Task: estimate the GGA-PBEsol result for the Sn_Sb defect (10-fold site) in orthorhombic RbKAuSb (No. 38) (1 out of 8).
Answer: substitution energy 1.16 eV

Q: What does r2SCAN meta-GGA give for Ge substituting for As (8-fold site) in Sr2Ag4SbAs3 (C222) (1 in 9)?
A: The substitution energy is 0.32 eV.

Task: estimate the GGA-PBEsol result for the Mo_Zr defect in rock-salt ZrC (No. 225) (1 out of 16).
Answer: substitution energy 1.85 eV

Task: estimate the DFT-LDA result for Ca substituting for Na in NaO4I (C2/c) (1 in 4) (remark: doubtful: it includes the strain energy of another functional's geometry).
Answer: substitution energy -3.97 eV

Task: estimate the r²SCAN+D3(BJ) result for the Ga_Si defect in cubic Cs2SiH6 (No. 225) (1 out of 8).
Answer: substitution energy 2.71 eV

Q: What does HSE06 hybrid DFT give for Li substituting for Zn in ZnGa2SSe3 (P1) (1 in 5) (remark: doubtful: it includes the strain energy of another functional's geometry)?
A: The substitution energy is 0.81 eV.

Q: What does SevenNet-l3i5 (machine-learned potential) give for the Zn_Si defect in trigonal TiSi2 (No. 153) (1 out of 18)?
A: The substitution energy is 0.82 eV.

Task: estimate the r2SCAN meta-GGA result for the Te_S defect in monoclinic Ta2NbIn2S6 (No. 5) (1 out of 18) (remark: doubtful: it includes the strain energy of another functional's geometry).
Answer: substitution energy 1.34 eV

Q: What does BEEF-vdW give for the Ni_Cu defect (next to 4 Al and 8 Cu) in tetragonal Cu5Al4 (No. 139) (1 out of 15) (remark: doubtful: it includes the strain energy of another functional's geometry)?
A: The substitution energy is -0.72 eV.

Task: estimate the HSE06 hybrid DFT result for P substituting for Sb in Li3SbS4 (I-42m) (1 in 8).
Answer: substitution energy -0.57 eV

Q: What does r²SCAN+SOC give for the Mo_W defect (site 2 of 2) in orthorhombic WIrRh2 (No. 38) (1 out of 8)?
A: The substitution energy is 0.04 eV.

Q: What does SevenNet-l3i5 (machine-learned potential) give for Ti substituting for Zr in MgZr2As2 (P4/mbm) (1 in 12)?
A: The substitution energy is 0.38 eV.